{"formula": "α-cristobalite SiO2(101) with 4.9 single silanols per nm²", "case": "reaction O-Mn(EtCp)* + H2 → O-MnH* + EtCpH (co-reactant's ligand exchange; following O-H* + Mn(EtCp)2 → O-Mn(EtCp)* + EtCpH; the grafted Mn is bonded to one O and one OH of the surface), 1.63 nm² cell", "xc": "rev-vdW-DF2//r2SCAN+rVV10", "remark": "not checked against measurements", "E_ads of the unreacted molecule (negative = bound) [eV]": -0.04, "energy change on going from the separated reactants to the separated products [eV]": 1.22, "reaction energy excluding product desorption (separated reactants to adsorbed products) [eV]": 0.41, "product desorption energy [eV]": 0.81}
{"formula": "Ge(111) surface with each topmost Ge atom bonded to one H atom", "case": "etch step (*Ge)GeHCl2 + HCl(g) → *GeH + GeHCl3(g) (HCl breaking the last Ge-Ge back bond), supercell cross-section 1.25 nm²", "xc": "rev-vdW-DF2//r2SCAN+rVV10", "remark": "not checked against measurements", "adsorption energy ΔE_ads of the unreacted species (more negative = more strongly bound) [eV]": -0.24, "ΣE(isolated products) − ΣE(isolated reactants) [eV]": 0.21, "final-state energy relative to the separated reactants (products still adsorbed) [eV]": -0.08, "desorption energy of the gas-phase product [eV]": 0.29}